Task: estimate the PBEsol result for As1 In1 S1 in P2_1/m.
Answer: Hill shear modulus 31.90 GPa, VRH-averaged elastic modulus E 81.58 GPa, ν_H 0.279, speed of sound (longitudinal, polycrystalline) 4.249 km s⁻¹, transverse sound velocity v_t of the polycrystalline aggregate 2.354 km s⁻¹ and θ_D from the mean sound velocity 281.6 K

Q: What does B3LYP give for Bi1 Sb3 Se1 Te5 in R3m?
A: The calculated electronic band gap is 0.80 eV.

Task: estimate the HSE06 result for BaVSbO6 in P312.
Answer: calculated electronic band gap 3.07 eV

Q: What does HSE06 give for Ca1 In2 O1 S3 in Cm?
A: The lowest zone-center optical phonon frequency (negative if imaginary) is 70.21 cm⁻¹.

Q: What does BLYP give for Cu3 In2 Ni1 in P-3m1 (-1.2% biaxial strain in the (10-10) plane)?
A: The density of states within about 0.2 eV of the Fermi energy is 0.341 states/eV per atom, the E(ε) − E(0) is 1.813 meV per atom and the mean in-plane normal stress in the tension-positive convention is -0.855 GPa.

Q: What does PBEsol give for As1 B1 Ga3 P3 in Amm2?
A: The average electron effective mass is 0.27 m_e.

Q: What does PBEsol+SOC give for Ti2Ge in I4/mmm (remark: doubtful: it includes the strain energy of another functional's geometry)?
A: The formation energy from the elements is -0.55 eV atom⁻¹.

Task: estimate the r²SCAN result for γ-MoC in P-6m2.
Answer: lowest zone-center optical phonon frequency (negative if imaginary) 513.7 cm⁻¹

Q: What does HSE06 give for K2 O5 S2 in P2_1/m (-1.5% biaxial strain in the (001) plane) (remark: without LO-TO splitting)?
A: The highest optical phonon frequency at Γ is 1223 cm⁻¹.

Q: What does r²SCAN give for ordered In0.25Ga0.5Al0.25As in Cm (on the lattice of InGa2AlP4)?
A: The lowest zone-center optical phonon frequency (negative if imaginary) is 40.94 cm⁻¹, the mean clamped-ion dielectric constant is 9.814 and the isotropically averaged refractive index n(λ → ∞) is 3.133.

Task: estimate the HSE06 result for Br6 Ca1 Na2 Pb1 in R3.
Answer: formation energy from the elements -1.69 eV atom⁻¹

Q: What does MS2 give for ReMo2Mn in F-43m (remark: not the ground state)?
A: The net spin moment is 0.55 μB/atom.

Task: estimate the LDA result for Li1 Rh1 S2 in P-3m1 (+3% shear strain between [0001] and [1-100]).
Answer: E(ε) − E(0) 1.535 meV per atom and τ_shear 1.091 GPa

Task: estimate the PBEsol result for ordered RhAsSe0.75S0.25 in Cm.
Answer: lowest zone-center optical phonon frequency (negative if imaginary) 121.4 cm⁻¹

Q: What does PBEsol+U+SOC give for Eu1 Ge2 Ir1 Ru1 in F222?
A: The net spin moment is 1.40 μB/atom.

Q: What does rVV10 give for As1 Ga3 P1 Sb1 in Cm (remark: doubtful: it includes the strain energy of another functional's geometry)?
A: The formation energy from the elements is -0.21 eV atom⁻¹.

Task: estimate the GAM result for Rb2SnCl4Br2 in I4/mmm.
Answer: average electron effective mass 0.46 m_e

Task: estimate the r²SCAN result for ordered ScTe0.5Se0.5 in P-6m2 (+4.5% uniaxial strain along [0001]).
Answer: phonon-limited in-plane resistivity ρ_ab at 300 K 60.49 uOhm cm, phonon-limited resistivity along the c axis at 300 K 48.78 uOhm cm, e-ph coupling constant 0.375 and electronic mean free path ℓ at 300 K 3.857 nm

Q: What does BEEF-vdW give for Co1 Mo1 Ta2 in P4/mmm?
A: The formation energy from the elements is -0.14 eV atom⁻¹.

Task: estimate the SevenNet-l3i5 (machine-learned potential) result for Pt5GaP in P4/mmm (-3% uniaxial strain along [110]).
Answer: lowest zone-center optical phonon frequency (negative if imaginary) 52.35 cm⁻¹

Task: estimate the PBEsol result for Cu1 Li5 O4 in C2/m.
Answer: incompressibility 84 GPa

Q: What does rev-vdW-DF2 give for Cs4GaBr5 in I4?
A: The calculated electronic band gap is 3.69 eV.

Q: What does MS2 give for Au1 Ba2 P1 in R3m (remark: doubtful)?
A: The hole conductivity effective mass (directional harmonic mean) is 5.199 m_e.

Q: What does LC-ωPBE+SOC give for Pb1 S3 Sn1 Tl2 in Cm (remark: doubtful: it relaxed to a cell whose proportions differ from the given one's by over 8%)?
A: The calculated electronic band gap is 4.39 eV.